{"formula": "monoclinic C8H6N2S6", "sg": "P21/c", "xc": "r²SCAN+D3(BJ)", "electron band mass [m0]": 0.79}
{"formula": "RuCu2Al3", "sg": "P-3m1", "xc": "r²SCAN", "mass density [g/cm3]": 6.567, "mean nearest-neighbour (NN) spacing [Å]": 2.534, "lattice parameter along the a axis [Å]": 4.163, "c [Å]": 5.207, "⟨dNN⟩ (Cu site, 8-fold coordination) [Å]": 2.566}
{"formula": "CsCl-type PbSe", "xc": "rSCAN", "E_form [eV per atom]": -0.42, "lab value": "PbSe (Fm-3m): formation enthalpy -25.1 kcal/mol (298 K, hot-zone calorimetry)"}
{"formula": "rhombohedral Li5HF4", "sg": "R-3m", "case": "+1.5% biaxial strain parallel to (0001)", "xc": "SG4", "computed energy gap [eV]": 5.00}
{"formula": "monoclinic Pb2HgO2Cl2", "sg": "C2/m", "case": "+2.4% biaxial strain parallel to (010)", "xc": "DFT-LDA", "median of the optical transition energies [eV]": 5.778, "E(ε) − E(0) [meV/atom]": 3.734, "mean in-plane stress (negative in compression) [GPa]": 1.194}
{"formula": "Fe4PdPtB4", "sg": "P4/m", "case": "spins ferromagnetic", "xc": "PBEsol+SOC", "net magnetic moment μ [μB/atom]": 0.74}
{"formula": "rhombohedral Mo6Pt7", "sg": "R-3m", "xc": "HSE", "average DOS within approximately ±0.4 eV of the Fermi level [states/eV per atom]": 0.602}
{"formula": "C40 TaSi2", "xc": "GGA-PBEsol", "average DOS within approximately ±0.2 eV of the Fermi level [states/eV per atom]": 0.367}
{"formula": "tetragonal Ti2NiSi2", "sg": "P4/mbm", "xc": "optB88-vdW", "average DOS within approximately ±0.2 eV of the Fermi level [states/eV per atom]": 0.605}
{"formula": "orthorhombic Ti2FeCo2", "sg": "Immm", "case": "+2% [001] uniaxial strain, lateral dimensions fixed", "xc": "GGA-PBEsol", "net magnetic moment μ [μB/atom]": 0.29}
{"formula": "cubic Cs2KYBr6", "sg": "Fm-3m", "xc": "GW (G0W0 from HSE06)", "computed minimum direct band gap [eV]": 6.964}
{"formula": "tetragonal Ir5CoAl4", "sg": "P4/mmm", "case": "20 GPa", "xc": "OFR2", "net magnetic moment μ [μB/atom]": 0.27}
{"formula": "rhombohedral SnB2TiO6", "sg": "R-3", "xc": "GGA-PBEsol", "E_form [eV per atom]": -2.40}
{"formula": "orthorhombic NbZr2Ru4Ge2Si2", "sg": "Immm", "xc": "GGA-PBEsol", "remark": "without LO-TO splitting", "highest phonon wavenumber at q = 0 (without LO–TO splitting) [cm-1]": 444}
{"formula": "tetragonal Ba2TcSe4", "sg": "I4/mmm", "case": "-1.2% biaxial strain parallel to (100)", "xc": "r²SCAN", "atomic volume [Å3/atom]": 27.8}
{"formula": "tetragonal Pd12AuSn3", "sg": "P4/mmm", "xc": "TASK", "average DOS within approximately ±0.4 eV of the Fermi level [states/eV per atom]": 0.637}
{"formula": "monoclinic Pb4ZnTe5", "sg": "C2/m", "xc": "HSE", "lattice parameter along the a axis [Å]": 14.97, "b [Å]": 4.552, "c [Å]": 11.15, "mass density [g/cm3]": 7.788, "mean nearest-neighbour (NN) spacing [Å]": 3.000, "lattice angle β of the conventional cell [°]": 120.7}
{"formula": "monoclinic CoIrGe2", "sg": "P21", "case": "+0.8% uniaxial strain parallel to [001]", "xc": "GGA-PBEsol", "atomic volume [Å3/atom]": 13.4}
{"formula": "L12 Fe3Ga", "sg": "Pm-3m", "case": "+1% uniaxial strain parallel to [110]", "xc": "optB88-vdW+SOC", "average DOS within approximately ±0.2 eV of the Fermi level [states/eV per atom]": 0.567, "highest spin moment of any atom [μB]": 2.339, "largest single-atom μ_orb (magnitude) [μB]": 0.063, "lab value": "unstrained Fe3Ga (Fm-3m): ordered moment 1.5 μB (for Fe, 298 K, site A)"}
{"formula": "rhombohedral In2CO", "sg": "R-3m", "case": "+1.6% biaxial strain parallel to (0001)", "xc": "r²SCAN", "average DOS within approximately ±0.2 eV of the Fermi level [states/eV per atom]": 0.094, "E(ε) − E(0) [meV/atom]": 5.959, "mean in-plane stress (negative in compression) [GPa]": 4.128}
{"formula": "Ba5SrLa2Zn8", "sg": "I4/mmm", "xc": "r²SCAN", "atomic volume [Å3/atom]": 31.2}
{"formula": "hexagonal Pd2Co3In3", "sg": "P-62m", "case": "at the lattice parameters of Pd2Au3In3", "xc": "r²SCAN", "remark": "doubtful", "average DOS within approximately ±0.2 eV of the Fermi level [states/eV per atom]": 0.538}
{"formula": "tetragonal MgRePd6", "sg": "I4mm", "xc": "PET-OMat-S (machine-learned potential)", "bulk elastic modulus [GPa]": 157}
{"formula": "orthorhombic ordered Nb2MoSi1.5Ge0.5", "sg": "Immm", "xc": "HISS", "computed energy gap [eV]": 0.00}